According to DFT-r2SCAN, an O atom (bonded to 1 In, 1 Ga and 2 Zn; 2.98 Å from the defect) at an O vacancy holding one H (charge -1; as H on metal; the missing O was bonded to 1 In and 2 Zn; nearest metals Zn at 1.9 Å, In at 2.2 Å, Zn at 2.4 Å, Ga at 3.0 Å and Zn at 3.5 Å) in amorphous InGaZnO4 (remark: such values missed their lab check; a learned potential made the glass; metals trap two of the electrons, and in HSE06 such forms are almost never as stable as charge +1) has a ¹⁷O C_Q of 3.37 MHz and an asymmetry parameter of the nuclear quadrupole interaction of 0.34.